DFT results

Compound	System	Method	Mean distance to the nearest neighbour [Å]	Height between the outermost atoms [Å]	Lattice constant a [Å]	Mean distance from the As site to its 3 nearest neighbours [Å]
boron monoarsenide	two-dimensional crystal	r²SCAN	1.945	0.000	3.369	1.945